monoclinic YAuOSe (P2_1) by r²SCAN => enthalpy of formation -2.1 eV atom⁻¹
orthorhombic CaPt2Sn4 (Pnma) by r²SCAN => computed electronic band gap 0.0 eV
monoclinic SrLaMgRuO6 (Pc) by r²SCAN shifted to the HSE06 gap => long-wavelength index of refraction 2.27, optical permittivity ε_opt 5.14, refractive index at 589 nm 2.42, long-wavelength Δn 0.020, birefringence at 589 nm 0.035, Vd 7.6
hexagonal ordered ScTe0.5Se0.5 (P6_3/mmc) by r²SCAN => interband imaginary permittivity ε″ at 3 eV 3.8, interband imaginary permittivity ε″ at 5 eV 7.1
monoclinic Sc8Ga2Sn (C2/m) by r²SCAN => μ_Ga -0.03 Bohr magnetons, μ_Sn -0.06 Bohr magnetons
PbMgNiO4 (Imma) by r²SCAN+U => Vzz(Pb) -20.3 ×10²¹ V/m², asymmetry parameter of the electric field gradient at Pb 0.42, Vzz(Mg) -0.20 ×10²¹ V/m², asymmetry parameter of the electric field gradient at Mg 0.29, Mg NQCC (absolute value) 0.970 MHz, highest pure quadrupole resonance frequency of magnesium 0.286 MHz
orthorhombic C14H6CuN7 (C222_1) by HSE => computed electronic band gap 3.3 eV
tetragonal Ta3VMn4 (P4/mmm) by r²SCAN => interband ε2 averaged over 800–2500 nm 29